Calculated properties

the (10-10) InPdTi surface [P-62m, #189] (11.0 Å slab) was studied in PBEsol, where its average nearest-neighbour interatomic distance equals 2.716 Å, its film thickness measured between the outermost atomic centers equals 9.739 Å and its shortest interatomic distance equals 2.663 Å.
the (100) ordered Hg0.2Zn0.8Te surface [Imm2, #44] (6.5 Å slab) was studied in HSE06, where its average nearest-neighbour interatomic distance equals 2.631 Å, its film thickness measured between the outermost atomic centers equals 4.981 Å and its shortest interatomic distance equals 2.595 Å.
the (100) InZn2La2 surface [P4/mbm, #127] (10.8 Å slab) was studied in r2SCAN, where its average nearest-neighbour interatomic distance equals 2.859 Å, its film thickness measured between the outermost atomic centers equals 9.347 Å and its shortest interatomic distance equals 2.569 Å.
Within r2SCAN, the (110) ZnRhHfSc surface [P4mm, #99] (6.9 Å slab) is found to have an average nearest-neighbour interatomic distance of 2.732 Å, a film thickness measured between the outermost atomic centers of 4.778 Å and a shortest interatomic distance of 2.613 Å.
The (110) surface of TiTa2NbC4 [P4mm] (4.4 Å film) was studied in r2SCAN, where its average nearest-neighbour interatomic distance equals 2.138 Å, its film thickness measured between the outermost atomic centers equals 2.298 Å and its shortest interatomic distance equals 2.120 Å.
Within r2SCAN, the (001) In2Ag2Au3 surface [P-1, #2] (13.2 Å slab) is found to have an average nearest-neighbour interatomic distance of 2.834 Å, a film thickness measured between the outermost atomic centers of 11.81 Å and a shortest interatomic distance of 2.771 Å.
the (010) Pt5Mo surface [Cmmm, #65] (11.8 Å slab) was studied in r2SCAN, where its average nearest-neighbour interatomic distance equals 2.708 Å, its film thickness measured between the outermost atomic centers equals 9.659 Å and its shortest interatomic distance equals 2.686 Å.
The (100) surface of BaZn2InSn [P4/nmm] (7.0 Å film) was studied in r2SCAN, where its average nearest-neighbour interatomic distance equals 2.881 Å, its film thickness measured between the outermost atomic centers equals 5.147 Å and its shortest interatomic distance equals 2.641 Å.
the (110) NbTi surface [I4/mmm, #139] (14.7 Å slab) was studied in r2SCAN, where its average nearest-neighbour interatomic distance equals 2.763 Å, its film thickness measured between the outermost atomic centers equals 12.88 Å and its shortest interatomic distance equals 2.701 Å.
Within r2SCAN, the (11-20) NbZnF6 surface [P312, #149] (12.5 Å slab) is found to have an average nearest-neighbour interatomic distance of 1.940 Å, a film thickness measured between the outermost atomic centers of 13.12 Å and a shortest interatomic distance of 1.779 Å.
The (001) surface of UBiTe [P4/nmm] (8.9 Å film) was studied in PBEsol, where its average nearest-neighbour interatomic distance equals 3.153 Å, its film thickness measured between the outermost atomic centers equals 6.678 Å and its shortest interatomic distance equals 3.075 Å.
Within r2SCAN, the (111) L12 SnPt3 surface [Pm-3m, #221] (9.3 Å slab) is found to have an average nearest-neighbour interatomic distance of 2.794 Å, a film thickness measured between the outermost atomic centers of 7.287 Å and a shortest interatomic distance of 2.762 Å.
A slab model of the (110) surface of CrTa3 (thickness ~9 Å, Mo replacing the outermost Cr atoms) was studied in PBEsol, where its average nearest-neighbour interatomic distance equals 2.684 Å, its thickness t measured between outermost atomic centres equals 6.655 Å and its nearest-neighbor distance between a substituted site and the rest of the film equals 2.673 Å.
Within r2SCAN, the (11-20) HfSrB2C2 surface [P-3m1, #164] (8.9 Å slab) is found to have an average nearest-neighbour interatomic distance of 1.976 Å, a film thickness measured between the outermost atomic centers of 9.332 Å and a shortest interatomic distance of 1.604 Å.
The (001) surface of MoPt6Ni5 [Immm] (11.4 Å film) was studied in PBEsol, where its average nearest-neighbour interatomic distance equals 2.566 Å, its film thickness measured between the outermost atomic centers equals 9.437 Å and its shortest interatomic distance equals 2.523 Å.
Within r2SCAN, the (100) CrTa5 surface [C2/m, #12] (9.7 Å slab) is found to have an average nearest-neighbour interatomic distance of 2.662 Å, a film thickness measured between the outermost atomic centers of 7.737 Å and a shortest interatomic distance of 2.574 Å.